* Ag4Se5Sn2 in R-3m, (10-11) surface, thickness t = 7.2 Å: PET-MAD-S 1.6 (machine-learned potential) E_surf 0.18 J/m²
* MgS3Zn2 in Pmn2_1: r²SCAN lattice constant a 3.869 Å, b 11.67 Å, lattice constant c 5.465 Å
* Mn5Fe2Ni3 in P4/mmm, (101) surface, 11.2 Å film: r²SCAN calculated electronic band gap 0.00 eV
* Al6PSb5 in Pmm2: N12-SX calculated electronic band gap 1.36 eV
* Br2ITl in C2/m, selenium-on-bromine substitution, 1 out of 16: rVV10 substitutional energy 1.76 eV
* 211 MAX phase vanadium aluminium carbide, sulfur-on-carbon substitution, 1 out of 8: r2SCAN+D3(BJ) density of states within about 0.4 eV of the Fermi energy 0.565 states/eV per atom
* In2Al2PSb3 in Cm, (010) surface, 10.9 Å film: PBEsol E_surf 0.55 J/m²
* Ni3SbSn2 in Cmcm, (110) surface, thickness t = 17.7 Å: BEEF-vdW (remark: doubtful: it includes the strain energy of another functional's geometry) E_surf 1.15 J/m²
* Mg6La2Si3 in P31m, Zr substituting for La, 1 in 12: r²SCAN lattice constant a 8.187 Å, lattice constant c 4.326 Å, average of the 15 shortest interatomic distances from the doping site 3.399 Å, atomic volume change ΔΩ/Ω0 -1.266 %
* AgGaSeTe in I2_12_12_1: PET-MAD-S 1.6 (machine-learned potential) heat of formation -0.42 eV atom⁻¹
* MoSe3TeTi in P3m1, sulfur-on-selenium substitution (site 2 of 3), 1 out of 12: LDA (remark: doubtful: it includes the strain energy of another functional's geometry) substitutional energy -0.62 eV
* CuLa8Sn2 in P-1, indium-on-tin substitution, 1 out of 6: r²SCAN density of states within about 0.4 eV of the Fermi energy 1.056 states/eV per atom